bare W(110) slab, surface W atom (bonded to 10 W, and to O of the adsorbate; level with the adsorbate-free surface's top heavy atom; one of 2 alike) beside the adsorbed product of the step H2O → OH* + H* (H2O dissociates at a bond to H), coverage 0.88 per nm² by PBEsol ΔSCF on r2SCAN+rVV10 geometries (remark: its lab check passed, but had no case like this; the product may have lower forms) => W 4f7/2 binding energy (referenced to the Fermi level, calibrated to one measured line) 31.29 eV, ΔBE(W 4f7/2) vs. the substrate peak -0.10 eV